DFT results

cubic OsAcRb2O6 (Fm-3m), (110) facet, slab thickness = 12.3 Å by HSE06 → E_vac − E_F 3.42 eV
rhombohedral LuSF (R-3m), (11-20) facet, slab thickness = 5.8 Å by PBEsol → ionization potential 5.07 eV
orthorhombic CuIr2Sr2Si3 (Amm2), (010) facet, slab thickness = 8.4 Å by LDA → near-Fermi-level density of states (DOS, window half-width ≈ 0.2 eV) 0.625 states/eV per atom
BaAg2GaGe (P4/nmm), (100) surface, 9.1 Å film by r²SCAN → near-Fermi-level density of states (DOS, window half-width ≈ 0.2 eV) 0.596 states/eV per atom
MgCdSSe (Cm), (010) surface, 4.2 Å film by HISS → calculated bandgap energy 4.05 eV
rhombohedral PtSe (R-3m) by rev-vdW-DF2 → calculated bandgap energy 0.00 eV
monoclinic Ga2Mg5 (C2/c), (001) facet, slab thickness = 9.1 Å by HSE06 → E_vac − E_F 3.73 eV
cubic Li9NS3 (Pm-3m), Li-site Pb (8-fold site), 1 in every 36 substituted by TM (remark: doubtful: the moment doesn't fit the electron count, so bands are partly filled on this k-mesh) → M_tot per cell 0.852 μB, maximum local spin moment 0.153 μB